DFT results

Formula  Case  Functional  Remark  Zn 2p core-level shift (CLS) from the mean Zn binding energy in the pristine film [eV]
indium zinc oxide (amorphous, 1 In per 5 Zn)  Zn atom (neighbours O at 1.90, 1.90 and 1.91 Å; nearest metal Zn at 2.74 Å; 2.08 Å from the defect) at an O vacancy (charge +2; the missing O was bonded to 4 Zn; nearest metals Zn at 2.0 Å, Zn at 2.1 Å, Zn at 2.3 Å, Zn at 2.5 Å and Zn at 3.3 Å)  LAK ΔSCF on r2SCAN geometries  not checked against measurements; a learned potential made the glass; includes a lasting rearrangement of the glass; without the cell's charged background, about 0.2 eV higher per unit of positive charge  0.94